We ran HSE06 on r²SCAN geometries on an O atom (bonded to 1 Ga and 3 Zn at 1.88 to 2.17 Å) in amorphous In-Ga-Zn oxide (In:Ga:Zn = 1:3:6) (defect-free, quenched sample 4) (remark: such values missed their lab check; a learned potential made the glass) and found that its ¹⁷O quadrupolar coupling constant C_Q is 3.54 MHz.

We ran HSE06 on wurtzite AlN:La with 8.33% cation substitution and La columns running along the c axis (relaxed lattice, Al$_{44}$La$_{4}$N$_{48}$ simulation cell, single ferroelectric domain) (remark: the same calculation in r2SCAN+rVV10 missed its lab check) and found that its d33 is 3.7 pm/V, its d31 is -1.8 pm/V, its d15 is -4.9 pm/V and its thin-film piezoelectric coefficient d33,f along c, substrate-clamped is 2.74 pm/V.

We ran HSE06//r²SCAN+rVV10 on hydroxylated anatase TiO2(001), with 4.7 terminal OH per nm², after adsorbing 4.7 HF per nm² (1.28 nm² cell) (remark: a rebuilt layer, which a real surface needn't reach) and found that its valence band edge of the slab, referenced to the vacuum level is -8.23 eV and its E$_{CBM}$ − E$_{vac}$ of the slab is -4.40 eV.

When CH$_{3}$N(C)CH* → CH$_{3}$NC* + CH* on Rh(111) is calculated with rev-vdW-DF2 (remark: not checked against measurements), the ΔE of reaction with adsorbates at infinite separation is -0.78 eV.

When Y-Nb co-doped m-Hf$_{0.5}$Zr$_{0.5}$O$_{2}$ (P21/c), 12.5 cat% Y and 12.5 cat% Nb (cell and ions relaxed to zero stress, single Hf$_{12}$Zr$_{12}$Y$_{4}$Nb$_{4}$O$_{64}$ SQS cell) is calculated with PBEsol (remark: not checked against measurements), the orientationally averaged ε$_{∞}$ is 5.27.

When the gas-phase dissociative electron attachment e⁻ + MoCp(allyl)(CO)2 → MoCp(CO)2 + allyl⁻ is calculated with PBE0-D3(BJ)//ωB97X-D3(BJ) (remark: not checked against measurements), the 0 K thermochemical threshold energy is 2.95 eV.

We ran r²SCAN+rVV10 on one Fe atom on free-standing monolayer 1T-HfS2 with one S vacancy in the upper face (where it lands from below) and found that its Q$_{B}$(Fe) is 0.31 e, its Hirshfeld-partitioned spin magnetization on Fe is 2.29 Bohr magnetons, its total spin moment of the cell is 2 Bohr magnetons, its minimum Fe–S distance is 2.20 angstrom and its minimum Fe–Hf distance is 2.73 angstrom.

We ran r2SCAN on zinc-substituted zincblende AlN with a cation-site dopant fraction of 18.8% balanced by vacancies at 6.25% of the nitrogen positions (cell and ions relaxed to zero stress, single Al$_{39}$Zn$_{9}$N$_{45}$ SQS cell) (remark: not checked against measurements) and found that its E − E$_{wz}$ is 81.7 meV per formula unit.

When SiCl$_{2}$ on a β-Si$_{3}$N$_{4}$(0001) substrate with NH$_{2}$ and NH areal densities of 6.0 and 6.0 nm⁻², respectively (coverage 0.67 per nm², reacted: SiNH2Cl2 (with NH2 from the surface, on Si)) is calculated with rev-vdW-DF2//r²SCAN+rVV10 (remark: not checked against measurements; other products may be lower), the E$_{ads}$ for reactive adsorption from the gas phase (negative if exothermic) is -1.64 eV.

When the gas-phase ion-pair formation e⁻ + GeH(OMe)3 → GeH(OMe)2⁻ + OCH3⁺ (rearranged) + e⁻ is calculated with B2GP-PLYP-D3(BJ)//ωB97X-D3(BJ) (remark: not checked against measurements), the 0 K thermochemical threshold energy is 9.07 eV.

When monoclinic β-Ga$_{2}$O$_{3}$ (C2/m) with 4.17% of the Ga atoms replaced by Ta (1.6×10²¹ cm⁻³) (r2SCAN cell dimensions of the dopant-free crystal, periodic neutral dopants on 6-coordinate sites with O ligands, spin-orbit effects excluded) is calculated with TASK on r²SCAN geometries (remark: not checked against measurements; dopant states pin the Fermi level, so the carrier count is an estimate), the theoretical mean energy of the majority-spin Ta d level in the gap (above the valence band edge) is 4.00 eV, the theoretical bottom of the majority-spin Ta d level in the gap (above the valence band edge) is 3.93 eV, the theoretical top of the majority-spin Ta d level in the gap (above the valence band edge) is 4.05 eV, the filling of the majority-spin Ta d level in the gap is 100 % and the share on Ta of the majority-spin Ta d level in the gap is 78 %.

When an adlayer of dmpd on Ru(10-11) (0.93 nm² cell, dmpd: 2,4-dimethylpentadienyl) is calculated with RPBE//rev-vdW-DF2 (remark: not checked against measurements; a forced packing, past saturation), the adlayer formation energy per adsorbate at 3.2/nm², with gaseous CH$_{4}$ and H$_{2}$ as reference states is 8.36 eV.

We ran PBE0-D3(BJ)//ωB97X-D3(BJ) on the reaction ZrCl$_{4}$(C$_{2}$H$_{4}$)(g) → ZrCl$_{3}$(C$_{2}$H$_{4}$)(g) + Cl(g) (remark: not checked against measurements) and found that its D_0 is 3.87 eV.

When an O vacancy holding one H in amorphous Ga-Zn oxide (Ga:Zn = 1:2) (site average) is calculated with HSE06 (relaxed in HSE06) (remark: a learned potential made the glass; not checked against measurements; the RPA puts such levels lower in energy; some of its traps are shallow in r2SCAN, and may ionise in a larger cell), the (+/−) thermodynamic transition level below the conduction band edge is -0.35 eV and the thermodynamic transition level ε(+1/-1) measured downwards from the CBM, after any downhill hop in each charge state is -0.42 eV.

When F on C's site next to a vacancy of C in 4H-SiC (space group P63mc) (4H polytype, charge +3, on the C site with 4 Si at 1.89 Å and the C site with 4 Si at 1.88 to 1.90 Å, atom: C with 4 Si at 1.84 to 1.92 Å, 3.0 Å from the defect) is calculated with HSE06 ΔSCF on r²SCAN geometries (remark: such values missed their lab check), the C 1s BE shift referenced to the same crystallographic site in the pristine host is 1.44 eV and the ΔE$_{B}$(C 1s) relative to the perfect-crystal C site average is 1.42 eV.

When an O atom (bonded to 3 Ga; 3.47 Å from the defect) at interstitial H (charge -1; as a hydroxyl; nearest metals Ga at 2.4 Å, Zn at 2.6 Å, In at 2.9 Å, Zn at 3.0 Å and Zn at 3.0 Å) in a-In–Ga–Zn–O with cation ratio In:Ga:Zn = 1:3:2 is calculated with LAK on r²SCAN geometries (remark: such values missed their lab check; a learned potential made the glass; metals trap two of the electrons, and in HSE06 such forms are almost never as stable as charge +1; includes a lasting rearrangement of the glass), the ¹⁷O quadrupolar coupling constant C_Q is 5.64 MHz.

We ran HSE06 on a fluorine interstitial defect complexed with a hydrogen interstitial defect ($\mathrm{F_{i}}$–$\mathrm{H_{i}}$) in m-zirconium oxide (charge +1, spin 1/2, about C1 symmetry, nucleus: F with 2 O at 2.14 to 2.31 Å and 3 Zr at 2.25 to 2.47 Å, part of the defect, 2.14 Å from the atom with the most spin) and found that its Voronoi atomic spin population ρ is 0.076 electrons, its s-orbital spin population in the atom's PAW sphere is 0.004 electrons and its p-orbital spin population in the atom's PAW sphere is 0.070 electrons.

When an O vacancy with extra NH, near the a-HfO$_{2}$/a-In$_{3}$GaZn$_{2}$O$_{8}$ interface (0.5 Å into the a-In$_{3}$GaZn$_{2}$O$_{8}$ from interface 1) is calculated with HSE06 (remark: one site in one model; a metastable level; the passivant doesn't stay bonded at the defect; includes a wider rearrangement of the stack; this method missed its lab check), the E(+4/+3) − E$_{V}$, with E$_{V}$ of amorphous In$_{3}$GaZn$_{2}$O$_{8}$ is 1.18 eV, the E(+3/+2) − E$_{V}$, with E$_{V}$ of amorphous In$_{3}$GaZn$_{2}$O$_{8}$ is 1.25 eV and the E(+2/+1) − E$_{V}$, with E$_{V}$ of amorphous In$_{3}$GaZn$_{2}$O$_{8}$ is 1.25 eV.

We ran PBEsol on the tetragonal P42/nmc phase of ZrO$_{2}$ with Si on 6.25% of the cation sublattice and charge-uncompensated vacancies on 1.56% of the O sublattice (cell and ions relaxed to zero stress, single Zr$_{30}$Si$_{2}$O$_{63}$ SQS cell) (remark: not checked against measurements) and found that its smallest of the three pseudocubic lattice parameters is 5.049 angstrom, its length of the middle pseudocubic axis is 5.059 angstrom and its length of the longest pseudocubic cell edge is 5.152 angstrom.

When CF$_{2}$ adsorbed on the clean, buckled-dimer Si(100)-p(2×2) surface (molecularly adsorbed at 0.85 per nm²) is calculated with ωB97M-V//r²SCAN+rVV10 (remark: the same calculation in r2SCAN+rVV10 missed its lab check), the ΔE$_{ads}$ (negative means binding) is -2.34 eV.

When the reaction [C2H3O2]* + Ti(NMe2)4 → NMe2* + [C2H3O2]Ti(NMe2)3 (Ti(NMe2)4 = tetrakis(dimethylamido)titanium) at a full inhibitor layer of acetic acid (bound by AcOH + OH* → C2H3O2* + H2O; 3.4 per nm²), less one molecule per cell, on non-crystalline SiO$_{2}$ with 4.1 surface OH groups per square nanometer (1.45 nm² supercell) is calculated with r²SCAN+rVV10 (remark: not checked against measurements; one patch of a glass that a learned potential made; the separated products may be too high; the slab has a lower form), the reaction energy between isolated reactants and isolated products is -0.43 eV.

When the gas-phase reaction GaCpMe2 → GaMe2 + Cp is calculated with a collision-limit estimate on CCSD(T)//PBE0-D3(BJ) (remark: not checked against measurements), the common logarithm of an upper bound on the high-pressure-limit rate constant in s⁻¹ at 200 °C is -12.9, the common logarithm of an upper bound on the high-pressure-limit rate constant in s⁻¹ at 300 °C is -7.3 and the common logarithm of an upper bound on the high-pressure-limit rate constant in s⁻¹ at 400 °C is -3.3.

We ran transition-state theory with Eckart tunneling on ωB97M-V//ωB97X-D3(BJ) on the abstraction reaction MoCl$_{4}$ + H → MoCl$_{3}$ + HCl in the gas phase (remark: not checked against measurements; overstated, as the saddle lies below the reactants) and found that its log10 of the per-collision reaction probability at 100 °C in the high-pressure limit is -1.2, its log10 of the per-collision reaction probability at 200 °C in the high-pressure limit is -1.4, its log10 of the per-collision reaction probability at 300 °C in the high-pressure limit is -1.5 and its log10 of the per-collision reaction probability at 400 °C in the high-pressure limit is -1.5.

We ran a collision-limit estimate on ωB97M(2)//PBE0-D3(BJ) on the gas-phase reaction Ir(EtCp)(CO)2 → Ir(EtCp)(CO) + CO (remark: not checked against measurements; a ground state's spin is unsure) and found that its common logarithm of an upper bound on the high-pressure-limit rate constant in s⁻¹ at 200 °C is -13.8, its common logarithm of an upper bound on the high-pressure-limit rate constant in s⁻¹ at 300 °C is -8.1 and its common logarithm of an upper bound on the high-pressure-limit rate constant in s⁻¹ at 400 °C is -4.1.